DFT results

According to r2SCAN+rVV10, NaHCl2 (C2/m) has a G of 6.6 GPa and an elastic modulus of 17.2 GPa.

At the r2SCAN meta-GGA level, Cl₆CsHfRb (F-43m, #216) shows a G of 7 GPa and an elastic modulus of 17 GPa.

According to r2SCAN meta-GGA, GeO₄Si (Cmcm, #63) has a G of 95.4 GPa and an elastic modulus of 233 GPa.

At the r2SCAN meta-GGA level, CLi₂N₂ (I4/mmm, #139) shows a G of 15.5 GPa and an elastic modulus of 42.3 GPa.

At the r2SCAN meta-GGA level, In₂NaRh (Cmcm, #63) shows a G of 22 GPa and an elastic modulus of 59 GPa.

According to r2SCAN meta-GGA, NaSn₂ (P6/mmm, #191) has a G of 16 GPa and an elastic modulus of 42 GPa.

According to r2SCAN meta-GGA, O₃Tl₂ (Pbcn, #60) has a G of 39 GPa and an elastic modulus of 107 GPa.

According to r2SCAN meta-GGA, alpha-MgH2 (P42/mnm) has a G of 38 GPa and an elastic modulus of 92 GPa.

At the r2SCAN+rVV10 level, BaCuF₄ (Cmc2₁, #36) shows a G of 28 GPa and an elastic modulus of 74 GPa.

At the r2SCAN meta-GGA level, BaGaH₆Na (F-43m, #216) shows a G of 19.6 GPa and an elastic modulus of 49.2 GPa.

According to r2SCAN meta-GGA, zircon-type NdO₄V has a G of 43 GPa and an elastic modulus of 115 GPa.

At the r2SCAN meta-GGA level, GaMgPd (Pnma, #62) shows a G of 33 GPa and an elastic modulus of 89 GPa.

According to r2SCAN meta-GGA, rock-salt BrLi (Fm-3m, #225) has a G of 19 GPa and an elastic modulus of 45 GPa. In the lab, BrLi (Fm-3m) shows a shear modulus of 15.06 GPa (rock salt, 295 K, Hill average of single-crystal elastic constants, ultrasonic pulse) and a Young's modulus of 37.67 GPa (NaCl structure, polycrystal, 298 K, Voigt-Reuss-Hill average of single-crystal constants, from single-crystal elastic constants).

According to r2SCAN meta-GGA, Si₃Te₂Th₄ (R-3m, #166) has a G of 42 GPa and an elastic modulus of 108 GPa.

At the r2SCAN meta-GGA level, Nd₂O₇Pb₂ (Fd-3m, #227) shows a G of 74 GPa and an elastic modulus of 192 GPa.

According to r2SCAN+U, F₆MgNi (R-3, #148) has a G of 40 GPa and an elastic modulus of 92 GPa.

According to r2SCAN+rVV10, AgBrF₄ (C2/m, #12) has a G of 8.3 GPa and an elastic modulus of 23.1 GPa.

According to r2SCAN+rVV10, SnCl₂·H₂O (P2₁2₁2₁, #19) has a G of 8 GPa and an elastic modulus of 19 GPa.

According to r2SCAN meta-GGA, beta′-CuZn has a G of 40 GPa and an elastic modulus of 110 GPa. As measured, it has a shear modulus of 36.9 GPa (298 K, Hill average of single-crystal elastic constants, ultrasonic). As measured, CuZn (bcc) has a Young's modulus of 98.067 GPa (polycrystal).

According to r2SCAN+rVV10, CaHgOCl2 (C2/m) has a G of 12.9 GPa and an elastic modulus of 34.2 GPa.

At the r2SCAN+rVV10 level, KP₂S₆Sb (P2₁, #4) shows a G of 11.9 GPa and an elastic modulus of 30.2 GPa.

According to r2SCAN+rVV10, Ag₃KS₂ (P-3m1, #164) has a G of 9.7 GPa and an elastic modulus of 24.8 GPa.

At the r2SCAN+rVV10 level, SiB3N3H4 (P21/c) shows a G of 44 GPa and an elastic modulus of 107 GPa.

According to r2SCAN meta-GGA, HgO₆Sn₂Sr (Pmn2₁, #31) has a G of 76 GPa and an elastic modulus of 199 GPa.

At the r2SCAN+rVV10 level, Cl₂CsF (P4/mmm, #123) shows a G of 6.7 GPa and an elastic modulus of 18.2 GPa.

According to r2SCAN meta-GGA, monoclinic LaO₄Ta (P2₁/c, #14) has a G of 60 GPa and an elastic modulus of 157 GPa.

According to r2SCAN meta-GGA, Pa2C2O (P-3m1) has a G of 66.4 GPa and an elastic modulus of 176 GPa.

According to r2SCAN meta-GGA, ClFHRb (Cm, #8) has a G of 3.7 GPa and an elastic modulus of 10.2 GPa.

At the r2SCAN+rVV10 level, CN₂Zn (R-3m, #166) shows a G of 31 GPa and an elastic modulus of 86 GPa.

According to r2SCAN meta-GGA, kyawthuite (BiSbO4) (C2/c) has a G of 64 GPa and an elastic modulus of 159 GPa.

At the r2SCAN+rVV10 level, AgI₂Li (Pna2₁, #33) shows a G of 4.7 GPa and an elastic modulus of 13.2 GPa.

At the r2SCAN meta-GGA level, GeNb₆Sb (Pm-3, #200) shows a G of 68 GPa and an elastic modulus of 182 GPa.